Calculated properties

With DFT (PBEsol), we obtain for a neutral Ge vacancy (next to 2 Ge, 2 Mo and 2 Ti) in TiMo3Ge7Si (Pm) (24-atom cell) a mean density of states in a window of roughly ±0.4 eV centred on EF of 0.544 states/eV per atom.

Calculations on tetragonal barium iridium boride (BaIr2B2) (I4/mmm) with DFT (LDA) yield a mean density of states in a window of roughly ±0.4 eV centred on EF of 0.276 states/eV per atom.

With DFT (r2SCAN), we obtain for Pt2BiSbAs2 (P21) a mean density of states in a window of roughly ±0.4 eV centred on EF of 0.161 states/eV per atom and a mixing energy relative to PtSbAs and PtBiAs in the P213 structure of 7.824 meV/atom.

Calculations on the Nb_Sb⁰ defect in tetragonal GeNb2SiSb2 (P-4m2) (supercell of 24 atoms) with r2SCAN+SOC yield a mean density of states in a window of roughly ±0.4 eV centred on EF of 0.295 states/eV per atom.

With EV93, we obtain for triclinic barium ruthenium oxide (Ba2Ru7O18) (P-1) (remark: doubtful) a mean density of states in a window of roughly ±0.4 eV centred on EF of 0.554 states/eV per atom, a spin polarisation of the electronic states near the Fermi level of -7.91 % and a maximum spin magnetic moment on a single atom of 1.257 Bohr magnetons.

Calculations on the V_Fe⁰ defect in tetragonal Ta5Mo4Fe intermetallic (P4/mmm) (supercell of 40 atoms) with SOGGA yield a mean density of states in a window of roughly ±0.4 eV centred on EF of 0.746 states/eV per atom, a spin polarisation of the electronic states near the Fermi level of 1.10 % and a maximum spin magnetic moment on a single atom of 0.944 Bohr magnetons.

Calculations on a neutral Au vacancy (site 3 of 3) in Pd3Au2Al (C2/m) (36-atom cell) with BLYP yield a mean density of states in a window of roughly ±0.4 eV centred on EF of 0.288 states/eV per atom.

With DFT (PBEsol), we obtain for the Se_C defect in rock-salt titanium carbide (Fm-3m) (site fraction 1/27) a mean density of states in a window of roughly ±0.4 eV centred on EF of 0.194 states/eV per atom.

With r2SCAN+SOC, we obtain for the Zn_Al defect in hexagonal TiNi2Al intermetallic (P63/mmc) (site fraction 1/8) a mean density of states in a window of roughly ±0.4 eV centred on EF of 0.648 states/eV per atom.

With optB88-vdW, we obtain for Nb2GaC MAX phase (P63/mmc) a mean density of states in a window of roughly ±0.4 eV centred on EF of 0.420 states/eV per atom.

With AM05, we obtain for Cu3AsS4 (I-42m) (remark: doubtful: the average over energy may be far from the value at the Fermi level itself, and can even change the other way) a mean density of states in a window of roughly ±0.4 eV centred on EF of 0.228 states/eV per atom.

Calculations on the Ni_i⁰ defect in triclinic SrMg11Ni intermetallic (P-1) (supercell of 26 atoms) with DFT (PBEsol) yield a mean density of states in a window of roughly ±0.4 eV centred on EF of 0.493 states/eV per atom.

With DFT (PBEsol), we obtain for the S_O defect (site 1 of 3) in orthorhombic strontium iron oxide (Sr4Fe4O11) (Cmmm) (site fraction 1/22) (remark: not the ground state) a mean density of states in a window of roughly ±0.4 eV centred on EF of 0.354 states/eV per atom, a spin polarisation of the electronic states near the Fermi level of -43.15 %, a total spin moment per cell of 27.93 Bohr magnetons and a maximum spin magnetic moment on a single atom of 3.118 Bohr magnetons.

Calculations on a neutral C vacancy (next to 6 Hf) in Hf3ZrC4 (Pm-3m) (64-atom cell) with hybrid DFT (HSE06) (remark: doubtful: the k-mesh, or the interpolation on it, may be too coarse) yield a mean density of states in a window of roughly ±0.4 eV centred on EF of 0.099 states/eV per atom.

With DFT (PBEsol), we obtain for a neutral Zn vacancy (5-fold site) in CaCu2Zn2 (I4/mmm) (30-atom cell) a mean density of states in a window of roughly ±0.4 eV centred on EF of 0.435 states/eV per atom.

Calculations on the Ir_Ru defect in triclinic La5Ru2 intermetallic (P-1) (site fraction 1/8) with BEEF-vdW yield a mean density of states in a window of roughly ±0.4 eV centred on EF of 1.048 states/eV per atom.